Ru (P63/mmc), cleavage through a sheet of Al on Ru sites in the (0001) plane, 3.95 Al per nm² or 1 per 4 primitive cells of the plane, neutral cell, cut between atomic planes 2.13 Å apart by PBEsol on rescaled r2SCAN geometries (remark: the same calculation in r2SCAN missed its lab check; may be of another magnetic state) => change in the relaxed work of separation per Al atom (its segregation energy from the crystal to the new surface, negative if it embrittles) -0.96 eV, relative change in the relaxed work of separation (from the pure crystal's) -10.0 %